Calculated properties

Formula; Symmetry; System; Functional; E_f [eV per atom]
Fe4Al3Si (iron aluminum silicide); Im-3m; treated as non-magnetic; r2SCAN meta-GGA; -0.15